Simulation summary

- amorphous In-Ga-Zn oxide (In:Ga:Zn = 1:3:2), O atom (bonded to 3 Ga; 3.49 Å from the defect) at an O vacancy holding two H (charge +2; as one H on metal and a hydroxyl; the missing O was bonded to 2 In, 1 Ga and 1 Zn; nearest metals Ga at 1.7 Å, In at 2.2 Å, Zn at 2.6 Å, In at 2.7 Å and Ga at 3.7 Å): LAK on r²SCAN geometries (remark: such values missed their lab check; a learned potential made the glass) ¹⁷O quadrupolar coupling constant C_Q 4.19 MHz
- wurtzite AlN co-doped with Mg (25% of cation sites) and Ti (25% of cation sites), stress-free, Al$_{24}$Mg$_{12}$Ti$_{12}$N$_{48}$ SQS supercell, one configuration: r²SCAN+rVV10 mean q$_B$(Al) 2.50 e, mean q$_B$(Mg) 1.70 e, mean q$_B$(Ti) 2.02 e, mean q$_B$(N) -2.18 e
- reaction 13 Al(CH3CH(CH2)CH3)3(g) + 3 TiF4(g) → Ti3Al(s) + 12 Al(CH3CH(CH2)CH3)2F(g) + 15/2 CH3CH(CH3)CH3(g) + 15/2 CH3C(CH2)CH3(g): r²SCAN+rVV10//rev-vdW-DF2 (remark: this method missed its lab check, putting depositions too far uphill) electronic contribution to the reaction energy -0.42 eV, reaction free energy at 200 °C with each gas at 1 bar -9.57 eV, reaction free energy at 300 °C with each gas at 1 bar -11.41 eV, reaction free energy at 400 °C with each gas at 1 bar -13.21 eV
- bare Mo(110), ordered monolayer of the carboxylic acid C12H24O3 (R-COOH → RCOO* + ½ H2, R = 11-hydroxyundecyl), 3.58 molecules per nm², 1 per cell: optB88-vdW on rev-vdW-DF2 geometries (remark: this kind of calculation missed its lab check; such changes were mostly too negative; noisy by about 0.05 eV; a carboxylate has bent over, and binds through its carbon too) work function change upon coating -0.74 eV
- (111) Cu surface (space group Fm$\bar{3}$m, no. 225), unreconstructed surface: LDA on rescaled PBEsol geometries (remark: not checked against measurements) E$_{surf}$ 1.77 J/m²; vs experimental value: Cu (Fm-3m): mean surface energy 1.67 J/m² (solid-vapour, used for boundary data at 1065 C)
- amorphous In2O3, In atom (bonded to 5 O; 3.80 Å from the defect) at interstitial H (charge +1; as a hydroxyl; nearest metals In at 2.7 Å, In at 2.7 Å, In at 2.8 Å, In at 3.1 Å and In at 3.3 Å): LAK on r²SCAN geometries (remark: such values missed their lab check, which had only other elements; a learned potential made the glass; includes a lasting rearrangement of the glass) quadrupole coupling constant C_Q of ¹¹⁵In -114 MHz
- low-density amorphous structure of InGaZnO$_4$ at 5.53 grams per cubic centimetre, Zn atom (bonded to 4 O; 2.80 Å from the defect) at an O vacancy (charge 0; the missing O was bonded to 1 In, 1 Ga and 1 Zn; nearest metals Zn at 1.4 Å, Ga at 1.7 Å, In at 1.9 Å, Zn at 2.8 Å and Zn at 3.4 Å): LAK on r²SCAN geometries (remark: such values missed their lab check; a learned potential made the glass) ⁶⁷Zn NQCC (C_Q) -24.9 MHz
- hydroxylated monoclinic HfO2(-111), with 2.3 terminal OH, 2.3 bridging OH and 2.3 H2O per nm², reaction O-H* + SiMe3(NMe2) → O-SiMe3* + HNMe2 (first ligand exchange), 1.31 nm² cell: HSE06-D3(BJ)//r²SCAN+rVV10 calculated thin-slab band gap with surface states for the starting surface 5.84 eV, vacuum-aligned highest occupied eigenvalue of the initial slab -7.30 eV, slab LUMO energy relative to vacuum before the reaction step -1.46 eV, calculated thin-slab band gap with surface states for the activated complex 5.65 eV, calculated thin-slab band gap including surface states after the reaction and removal of any gaseous product 5.80 eV, top of the slab's occupied states referenced to vacuum after the step once any gaseous product has left -7.02 eV
- In-Ga-Zn oxide (amorphous, 5:1:6 metal atomic ratio), In atom (bonded to 5 O; 3.74 Å from the defect) at an O vacancy (charge +2; the missing O was bonded to 1 In and 3 Zn; nearest metals Zn at 2.0 Å, In at 2.3 Å, Zn at 2.4 Å, Zn at 2.5 Å and In at 3.6 Å): LAK on r²SCAN geometries (remark: such values missed their lab check, which had only other elements; a learned potential made the glass) quadrupole coupling constant C_Q of ¹¹⁵In 101 MHz
- polar orthorhombic (Pca21) Hf0.5Zr0.5O2 with Gd on 6.25% of the cation sites and compensating vacancies on 1.56% of the O sites, (001) film at -3% biaxial strain, one quasi-random Hf15Zr15Gd2O63 cell, uniform polarization reversal through the tetragonal structure: HSE06 on r²SCAN+rVV10 geometries (remark: not checked against measurements) ferroelectric switching barrier 47.2 meV per formula unit
- gaseous InH(NMe3), name: hydrido(trimethylamine)indium: ωB97X-D3(BJ) r(In-H) (center to ligand) 1.855 angstrom, d(In–N) 2.536 angstrom, angle between the In–H and In–N bonds 82 °
- RuO on Si/Ru(0001) at an Si precoverage of 15.7 atoms/nm², surface cell area 1.02 nm²: rev-vdW-DF2 (remark: the layer is metastable) minimum adsorbate–surface Ru–Si distance 2.23 angstrom, minimum adsorbate–surface O–Si distance 1.61 angstrom, Ru–O bond length in the adsorbate 2.23 angstrom
- beta-Si$_3$N$_4$ (space group P6$_3$/m, no. 176), Ge-O pair (Ge$_\text{Si}$–O$_\text{i}$), charge -1, spin 1/2, about C1 symmetry, nucleus: N with 3 Si at 1.74 to 1.75 Å, 2.54 Å from the atom with the most spin: HSE06 (remark: this charge is never the stable one) smallest-magnitude principal value of the ¹⁴N hyperfine tensor 2.02 MHz, ¹⁴N principal hyperfine coupling constant (middle by magnitude) 2.04 MHz, largest-magnitude principal value of the ¹⁴N hyperfine tensor 11.6 MHz, core spin-polarisation contribution to the ¹⁴N Fermi contact term -2.97 MHz
- H$_2$* + F* → HF* + H* on Ir(111) predosed to 7.8 F per nm², surface cell area 1.03 nm²: r²SCAN+rVV10//rev-vdW-DF2 (remark: the same calculation in rev-vdW-DF2 missed its lab check on clean surfaces' barriers; it binds differently on the clean surface; the clean surface's value is doubtful) E$_{TS}$(covered) − E$_{TS}$(clean), both relative to the gas phase -0.60 eV
- an isolated pair of neutral Si and As atoms, lowest electronic state found, relative to the separate atoms: scalar-relativistic CCSD(T) (remark: not checked against measurements) interaction potential at an internuclear distance of 1.1 Å 49.49 eV, interaction potential at an internuclear distance of 1.2 Å 32.40 eV, interaction potential at an internuclear distance of 1.3 Å 20.44 eV, interaction potential at an internuclear distance of 1.4 Å 12.05 eV, interaction potential at an internuclear distance of 1.5 Å 6.254 eV, interaction potential at an internuclear distance of 1.6 Å 2.365 eV
- wurtzite GaN co-doped with Zn (16.7% of cation sites) and Hf (16.7% of cation sites), (0001) film, in-plane biaxial strain 0%, a single quasi-random Ga$_{32}$Zn$_8$Hf$_8$N$_{48}$ configuration: r²SCAN+rVV10 cell volume normalised by the number of cation sites 23.97 Å3, c/a 1.600, average internal parameter u 0.3814, σ$_{in}$-plane, mean (+ tensile, − compressive) 0.0 GPa
- silicon dangling bond with two Si neighbors and one O neighbor, near the interface of a HfO$_2$/SiO$_2$ bilayer on Si(001), 0.6 Å into the Si from interface 1, the upper (001) face of Si against SiO2, total charge 0, reaction: Si• + H2S → Si-SH + H: LC-ωPBE (remark: one path at one site in one model; the released atom ends up bonded, not free; not checked against measurements) energy of the final state relative to the initial state -1.11 eV
- amorphous In-Zn oxide (In:Zn = 1:2), O atom (bonded to 2 In and 2 Zn; 3.23 Å from the defect) at an O vacancy (charge 0; the missing O was bonded to 4 In; nearest metals In at 1.7 Å, In at 1.8 Å, In at 2.5 Å, Zn at 2.9 Å and In at 2.9 Å): r²SCAN (remark: such values missed their lab check; a learned potential made the glass; includes a lasting rearrangement of the glass) ¹⁷O quadrupolar coupling constant C_Q 2.11 MHz, quadrupolar asymmetry 0.50
- the gas-phase dissociation PbI4⁻ → PbI3⁻ + I: ωB97M-V//ωB97X-D3(BJ) (remark: not checked against measurements) dissociation energy D_0 0.81 eV
- coherent interface of Cu(111) with Ru(0001), 1:1 interface supercell, azimuthal rotation 0°, misfit strain of -6.5% and -6.5% taken up by Ru: r²SCAN (remark: not checked against measurements; an idealized interface; the partner is strained, as a thick film wouldn't be; a lower structure may exist; the partner has distorted) work of separation for cohesive failure in the Cu, leaving its interfacial layer bonded to the other side 2.98 J/m²
- zincblende SiGe, C interstitial defect, ordered alloy, lowest-energy configuration for each charge state: HSE06 (remark: not checked against measurements) (0/-1) charge transition level above the VBM 0.84 eV, pressure coefficient of ε(0/-1) − E$_V$ -6 meV/GPa, d[E$_C$ − ε(0/-1)]/dP -12 meV/GPa
- gaseous ScH2⁺, singlet, cation of: scandium dihydride: ωB97M-V//ωB97X-D3(BJ) (remark: a ground state's spin is unsure) ΔE$_{elec}$(triplet − singlet) 0.07 eV
- ZnO(10$\bar{1}$0) (wurtzite, P6_3mc, bare surface), reaction Zn(Me2amd)* + H(Me2amd)(g) → Zn(Me2amd)2* + H* (on O) (Me2amd = N,N'-dimethylacetamidinate) at a top Zn atom (originally bonded to 3 O), 1.34 nm² surface cell: HSE06-D3(BJ)//r²SCAN+rVV10 (remark: not checked against measurements; a state may be metastable; crowded by its periodic images) reaction energy of ligand uptake -1.65 eV
- Y on the Hf sublattice at the 180° domain boundary on (110) in polar orthorhombic Hf$_{0.5}$Zr$_{0.5}$O$_2$ (Pca2_1, No. 29), with the tetragonal pattern reversed and the polar layers in register, cations ordered in planes that alternate along c, charge -1, defect at (0, 0, 0) of the non-polar parent's cell, one defect per 74 Å² of wall, wall moving with oxygen crossing the cation plane: r²SCAN+rVV10 (remark: not checked against measurements; depends on the cell's width; uncorrected for its images' field, which can attract the wall) ΔE$_{barrier}$ for the DW to pass the defect, overall, easier direction 0.303 eV, highest overall energy barrier for domain-wall motion past the defect in the harder direction 0.346 eV
- silanol-terminated SiO$_2$(101) in the α-cristobalite structure, α$_{OH}$ = 4.9 OH/nm² (single silanols only), reaction O-Hf(C5H5)(NMe2)2* + O3 → O-Hf(NMe2)2(C5H5O3)* (oxidant's insertion; following O-H* + HfCp(NMe2)3 → O-Hf(C5H5)(NMe2)2* + HNMe2; the grafted Hf is bonded to one O of the surface), 1.63 nm² surface cell: rev-vdW-DF2//r²SCAN+rVV10 (remark: not checked against measurements; a lower path may exist; a spin crossing wasn't calculated; one determinant describes ozone poorly) saddle-point energy relative to the separated reactants -0.20 eV, reverse activation barrier E$_a$(rev) 0.45 eV
- clean CoSi$_2$(111) surface with Si–Co–Si trilayer termination, C atom (bonded to 3 H and N; one of 8 alike) of intact adsorbed Hf(NMe2)4, surface coverage 0.91 nm⁻²: PBEsol ΔSCF on r²SCAN+rVV10 geometries (remark: not checked against measurements) vacuum-referenced C 1s binding-energy shift (work function of the adsorbate-free surface added) vs. C bonded to 3 H and N in gas-phase tetrakis(dimethylamino)hafnium -0.36 eV
- reaction cyclo[CH(SiI)CHCHCHCH]* → cyclo[CH(Si)CHCHCHCH]* + I* on Si-terminated Mo$_3$Si(110): optB88-vdW//rev-vdW-DF2 (remark: the same calculation in rev-vdW-DF2 missed its lab check) activation energy from the adsorbed reactant 0.19 eV
- gas-phase reaction Ni(CH2CHCH2)2 → Ni + CH2CHCH2CH2CHCH2: PBE0-D3(BJ) imaginary-mode wavenumber at the first-order saddle point, sign dropped 339 cm^-1, transition-state Ni–C bond length for the bond being broken 2.117 angstrom, transition-state C–C distance for the bond being formed 1.881 angstrom
- CoSi (space group P2$_1$3, no. 198), self-supporting film (orientation (100), thickness 0.66 nm), 12 atomic layers, Co/Si termination on both surfaces, each cut 0.87 Å above the next Co/Si layer, ordered H adlayer on the top surface at 5.2 atoms/nm², T = 300 K, transport along the higher-conductance in-plane <100> direction: r²SCAN (remark: not checked against measurements; magnetic here, unlike the bulk, perhaps spuriously) ballistic conductance per unit width 2.35 G₀/nm, ballistic conductance normalised to cross-sectional area 0.277 ×10¹⁵ S/m², ballistic conductance per area normalized to the bulk value 4.22, (σ/τ)/(σ/τ)_bulk at equal constant τ 7.09, majority-spin fraction of the ballistic conductance 66 %
- the reaction SiH3Cl* → SiH3* + Cl* on Si-terminated TaSi2(10-12): RPBE//rev-vdW-DF2 (remark: it probably has a faster way to split) activation energy from the adsorbed reactant 0.27 eV, E$_{TS}$ relative to the gas-phase reactant 0.08 eV
- polar Pca2₁ HfO$_2$ containing Al on 12.5% of cation sites together with compensating O-site vacancies on 3.12% of O sites, stress-free, Hf$_{28}$Al$_4$O$_{62}$ SQS supercell, one configuration: r²SCAN+rVV10 (remark: a more distorted form of the stress-free polar phase is lower) mean q$_B$(Al) 2.59 e, mean q$_B$(Hf) 2.72 e, mean q$_B$(O) -1.40 e
- ZrN (space group Fm$\bar{3}$m, no. 225), Ni substituting for N: PBEsol on r²SCAN geometries (remark: not checked against measurements) heat of solution of nickel (references: bulk Ni, N$_2$) 4.90 eV